With rVV10, we obtain for an ultrathin sheet of CdCaI4 (C2/m, no. 12) (2L) (remark: doubtful) an electron band mass of 0.30 m_0. Calculations on neutral P_{Ga} in ordered Ga0.5Al0.5P0.5Sb0.5 (P-4m2, no. 115) (32-atom supercell, referenced to the pure elements) with DFT (PBEsol) yield a formation energy of 1.89 eV. Calculations on Hf3S4Te2 (P-3m1, no. 164) with rVV10 yield an electronic density of states near the Fermi level (within about 0.4 eV) of 0.242 states/eV per atom. Calculations on the (100) face of Ir2NbTiY (I-4m2, no. 119) (thickness t = 8.6 Å) with r2SCAN meta-GGA yield an E_vac − EF of 4.02 eV. With AM05, we obtain for the (110) face of FeAgCs2Cl6 double perovskite (thickness t = 10.7 Å) (remark: not the ground state; doubtful: the smearing may have much effect on the result) a magnetization M of 0.50 Bohr magnetons per atom. With HSE06 hybrid DFT, we obtain for the (010) face of ordered PbCdS1.5Te0.5 (Cm, no. 8) (thickness t = 6.1 Å) (remark: doubtful: the cells may differ in a second way, such as a distortion that only some of them made, so their differences needn't come from the stated change) a surface energy of 0.26 J/m2. With HSEsol, we obtain for the (010) surface of SrSbO2Cl (P21/m) (4.2 Å film) (remark: doubtful: it includes the strain energy of another functional's geometry) a surface energy of 0.39 J/m2. Calculations on neutral Va_{Ge} in Ba4GeP (P4/mmm, no. 123) (24-atom supercell) with r²SCAN+SOC (remark: doubtful: the average over energy may be far from the value at the Fermi level itself, and can even change the other way) yield an electronic density of states near the Fermi level (within about 0.4 eV) of 0.690 states/eV per atom. Calculations on Fe substituting for Rh (11-fold site) in NbRh5Si (P4/mmm) (1 in 20) with DFT (PBEsol) yield an electronic density of states near the Fermi level (within about 0.4 eV) of 0.755 states/eV per atom, a spin polarization near the Fermi level of -6.49 %, a M_tot per cell of 2.595 Bohr magnetons and a largest atomic spin magnetic moment of 2.475 Bohr magnetons. With r2SCAN meta-GGA, we obtain for Al6Ga12O2N13As3 (Cm, no. 8) (closely spaced dopants) (remark: doubtful: the cells may differ in a second way, such as a distortion that only some of them made, so their differences needn't come from the stated change) a pair interaction energy (negative = attractive) of -1.453 eV. With DFT (PBEsol), we obtain for Ta_{V} in Ru2VSi (P4/mmm, no. 123) (1 out of 8) a length of lattice vector a of 4.165 angstrom, a unit cell dimension c of 2.961 angstrom, an average of the 8 shortest interatomic distances from the doping site of 2.585 angstrom and a relative change in mean atomic volume of 1.536 %. With v2-sregTM, we obtain for neutral Va_{O} (site 2 of 3) in IrVO5 (C2/c, no. 15) (28-atom supercell) an electronic density of states near the Fermi level (within about 0.4 eV) of 0.440 states/eV per atom.